Computed values

formula, space group, theory, result
BiCoSeO6, P-31c, r2SCAN+U, K/μ 2.07; longitudinal acoustic velocity 6.31 km/s; transverse speed of sound 3.42 km/s; v_m 3.82 km/s; characteristic Debye temperature Θ 502 K; glass limit of κ_lat 1.4 W/mK
CuPd3O8, C2/m, hybrid DFT (HSE06), computed minimum direct band gap 1.08 eV